Calculated properties

* individual silver adatom on the surface of monolayer 1T-SnS2, unreacted with the surface: r2SCAN+rVV10 (remark: this method missed its lab check) binding energy relative to the free atom (positive = bound) 1.76 eV